| formula | symmetry | method | result |
|---|---|---|---|
| SnZnCo2 | Fm-3m, cubic | r2SCAN | L* value 74; a* value -4; b* value 9; C*_ab 10 |
| Cd2CaBaF8 | Pmmm, orthorhombic | r2SCAN | mean Bader charge on barium atoms 1.70 e; mean Bader charge on calcium atoms 1.70 e; mean Bader charge on cadmium atoms 1.53 e; mean Bader charge on fluorine atoms -0.81 e |
| ordered WTe0.5Se1.5 | Pm, monoclinic | r2SCAN+rVV10 | N_5d(E_F) of W in states/(eV·W atom) 0.11; N_5s(E_F) of Te in states/(eV·Te atom) 0.001; N_5p(E_F) of Te in states/(eV·Te atom) 0.060; N_4p(E_F) of Se in states/(eV·Se atom) 0.060 |
| EuH2SiO4 | I-42d, tetragonal | r2SCAN | V_zz at the Eu nucleus -3.93 ×10²¹ V/m²; EFG asymmetry (Eu) 0.00; magnitude of the Eu quadrupole coupling constant 85.9 MHz; position of the highest-frequency peak in the europium NQR spectrum 25.8 MHz; V_zz at the H nucleus 0.35 ×10²¹ V/m²; EFG asymmetry (H) 0.27 |
| ZrMg5Sc4 | P4/mmm, tetragonal | r2SCAN | d ln M/d ln V 0.77; bulk modulus B 55.5 GPa |
| Sc2CBr2 | P-3m1, trigonal | r2SCAN+rVV10 | V_zz at the Sc nucleus 0.30 ×10²¹ V/m²; EFG asymmetry (Sc) 0.00; magnitude of the Sc quadrupole coupling constant 1.62 MHz; position of the highest-frequency peak in the scandium NQR spectrum 0.347 MHz; V_zz at the C nucleus 0.062 ×10²¹ V/m²; EFG asymmetry (C) 0.00 |
| Al5NiY | P4/mmm, tetragonal | r2SCAN | average Bader volume of Y 15.2 Å^3; average Bader volume of Ni 28.7 Å^3; average Bader volume of Al 15.2 Å^3 |
| C10H17N3O5S | P21, monoclinic | r2SCAN+SOC | spin-splitting energy ΔE (VB) 0.00 meV; spin splitting of the conduction band 0.00 meV |
| CuPt2ScSr | I-4m2, tetragonal | r2SCAN | width of the energy range where the principal components of Re ε differ in sign 0.00 eV; mean ε2 over 800–2500 nm (interband only, no Drude term) 27 |
| C9H13ClN2O5 | P-1, triclinic | r2SCAN+SOC | spin-splitting energy ΔE (VB) 0.00 meV; coefficient α of the SOC-induced valence-band spin splitting 0.00 eV Å; spin splitting of the conduction band 0.00 meV; k-linear conduction-band spin-splitting coefficient 0.00 eV Å |
| Co2Fr3Br8 | R-3m, rhombohedral | r2SCAN+U+rVV10 | local magnetic moment on Co 2.50 μB |
| Al17Fe4Yb5Si6 | P4/mmm, tetragonal | r2SCAN | absolute value of the spin moment μ_S at the Fe site (SOC included) 0.62 μB |
| Ga2ZnMg6 | Immm, orthorhombic | r2SCAN | wavelength of the reflectance dip 640 nm; reflectance at the dip 21 % |
| ordered Hf0.5Ti0.5Au2 | P4/mmm, tetragonal | r2SCAN | saturation magnetization 0.070 T; spin polarization at E_F 17 % |
| Ag4Te3Se2 | C2/m, monoclinic | r2SCAN+rVV10 | real part ε_1 of the complex permittivity for 633 nm light 4.6; imaginary permittivity ε″ at 633 nm 14 |
| AlZnB | P-3m1, trigonal | r2SCAN | number of 3d electrons per zinc atom in filled states 10; centroid of the occupied Zn 3d PDOS (E_F = 0) -7.76 eV; number of 3p electrons per aluminum atom in filled states 2.1; centroid of the occupied Al 3p PDOS (E_F = 0) -5.27 eV; number of 2p electrons per boron atom in filled states 2.8; centroid of the occupied B 2p PDOS (E_F = 0) -5.80 eV |
| CeSe4Br6 | P-1, triclinic | r2SCAN+rVV10 shifted to the HSE06 gap | static refractive index n(0) 2.67; ε_∞ 7.15; RI at 589 nm 2.85; optical anisotropy Δn in the long-wavelength limit 0.644; birefringence (λ = 589 nm) 1.139; lowest photon energy with direct absorption coefficient α_dir ≥ 1 μm⁻¹ 1.55 eV |
| RaLi3As2 | C2/m, monoclinic | HSE06 | computed bandgap 0.81 eV |
| Pt3Ti2Mg | P4/mmm, tetragonal | r2SCAN | real part ε_1 of the complex permittivity for 633 nm light -7.1; imaginary permittivity ε″ at 633 nm 22 |
| AlRh5Hf2 | Pbam, orthorhombic | r2SCAN | absorptive part of the interband relative permittivity at 0.5 eV 56; absorptive part of the interband relative permittivity at 0.75 eV 42; absorptive part of the interband relative permittivity at 1 eV 29; absorptive part of the interband relative permittivity at 1.25 eV 17; absorptive part of the interband relative permittivity at 1.5 eV 17; absorptive part of the interband relative permittivity at 2 eV 23 |
| GaIrNb2 | Pmmm, orthorhombic | r2SCAN | absorptive part of the interband relative permittivity at 0.5 eV 41; absorptive part of the interband relative permittivity at 0.75 eV 46; absorptive part of the interband relative permittivity at 1 eV 30; absorptive part of the interband relative permittivity at 1.25 eV 23; absorptive part of the interband relative permittivity at 1.5 eV 21; absorptive part of the interband relative permittivity at 2 eV 21 |
| ordered Mg0.2Cd0.8Te | R3m, rhombohedral | r2SCAN shifted to the HSE06 gap+SOC | computed excess of the optical onset over the energy gap 0.11 eV; lowest photon energy with direct absorption coefficient α_dir ≥ 10 μm⁻¹ 2.88 eV; α at 589 nm (direct transitions only) 3.5 per μm; maximum theoretical PV efficiency for a 0.5-micrometer-thick absorber (direct absorption only) 27.8 % |
| CaSnB | P-6m2 | r2SCAN | intensity reflection coefficient at 450 nm 41 %; intensity reflection coefficient at 550 nm 27 %; intensity reflection coefficient at 633 nm 28 %; intensity reflection coefficient at 650 nm 28 % |
| IrCo | Pmmn, orthorhombic | r2SCAN | ρλ along the worst axis 15.2 ×10⁻¹⁶ Ω m²; spin polarization of the current 2 % |